formula & space group & case & method & result \\
\hline
tetragonal MgCdPb$_{2}$O$_{4}$ & P4mm, No. 99 & at p = 4 GPa & DFT-LDA & volume per atom 15.0 Å³/atom \\
La2Ru6InSi3 & Pmm2 & - & DFT (PBEsol) & DOS within ~0.4 eV of E$_{F}$ 0.819 states/eV per atom \\